transition-state theory on r²SCAN+rVV10 gives the reaction C8H18O3P* + H2O → OctPO3H2 + OH* at a full inhibitor layer of octylphosphonic acid (bound by OctPO3H2 + OH* → PC8H17O3* + H* + H2O; 5.0 per nm²) on amorphous HfO2 with 6.7 OH per nm² (1.19 nm² cell, gas at 10 Pa) (remark: this method missed its lab check on layers' densities and losses; a higher saddle may lie on the way; an unconfirmed saddle; one patch of a glass that a learned potential made; other bonds change too; the loss may only thin the layer; the top comes before the co-reactant splits; with estimated vibrations) a log10 of the net rate per site in s⁻¹ at 150 °C, ignoring competing reactions of -9.1, a log10 of the net rate per site in s⁻¹ at 250 °C, ignoring competing reactions of -5.5, a log10 of the net rate per site in s⁻¹ at 350 °C, ignoring competing reactions of -3.1 and a log10 of the net rate per site in s⁻¹ at 450 °C, ignoring competing reactions of -1.6.